Calculated properties

a-InGaZnO4 at a low density of 5.24 g/cm³, O atom (bonded to 2 In and 1 Zn at 1.91 to 2.09 Å), defect-free, quenched sample 5 by LAK on r2SCAN geometries (remark: such values missed their lab check; a learned potential made the glass) → quadrupole coupling C_Q of ¹⁷O 2.88 MHz